DFT results

r²SCAN+rVV10 gives a Hf atom (bonded to 10 C and 2 Cl, and to 2 Mo of the surface) of intact adsorbed HfCp2Cl2 on bare Mo(110) (coverage 0.89 per nm²) (remark: at best metastable, as a reacted form is lower) a smallest bonded Hf–C distance of 2.50 Å, a length of the longest hafnium–carbon bond of 2.56 Å, a bonded Hf–Cl distance of 2.69 Å, a smallest r(Hf–Mo) to a substrate atom of 3.22 Å, a maximum bond length r_max(Hf–Mo_surf) of 3.25 Å and a vertical distance above the highest heavy atom of the adsorbate-free surface of 3.0 Å.

r²SCAN+rVV10 predicts that a Hf atom (bonded to 12 C) of gaseous bis(cyclopentadienyl)dimethylhafnium (HfCp2Me2) (free molecule) has a smallest bonded Hf–C distance of 2.24 Å and a length of the longest hafnium–carbon bond of 2.53 Å.